Task: estimate the DFT (PBE) result for the point defect C(B) (site 2 of 3) in molybdenum diboride (#194) (dopant: C, 12.5%).
Answer: near-Fermi-level density of states (DOS, window half-width ≈ 0.4 eV) 0.417 states/eV per atom

Task: estimate the PET-OMat-S (machine-learned potential) result for Pd (Fm-3m).
Answer: bulk modulus B 159 GPa
In experiments on it, the bulk modulus is 184 GPa (fcc).

Q: What does PBE+D3(BJ) give for an isolated sheet of GaInSe2 (#160) (1 ML)?
A: The formation energy from the elements is -0.43 eV/atom.

Q: What does DFT (r2SCAN) give for GaInO3 (#161)?
A: The formation energy from the elements is -1.93 eV/atom.